Computed values

cubic Ho6MgFeNi8Sb8 [F-43m] | DFT (r2SCAN) | cell volume per atom: 20 Å³/atom